Crystal, System, Theory, Remark, "log10 of the site-normalised net rate (s⁻¹) at 150 °C, parallel reactions not considered", "log10 of the site-normalised net rate (s⁻¹) at 250 °C, parallel reactions not considered", "log10 of the site-normalised net rate (s⁻¹) at 350 °C, parallel reactions not considered"
amorphous SiO2 with 4.1 OH per 100 Å² of surface, "reaction [CHO2]* + Mo(CO)6 → [CHO2]Mo(CO)5* + CO at a full inhibitor layer of HCOOH (bound by HCOOH + OH* → CHO2* + H2O; 4.1 per nm²), lateral cell area 1.45 nm², under 10 Pa of gas", transition-state theory on optB88-vdW//r2SCAN+rVV10, "not checked against measurements; from a constrained structure, not a true saddle; one patch of a glass that a learned potential made; the slab has a lower form; with estimated vibrations", -8.4, -6.7, -5.6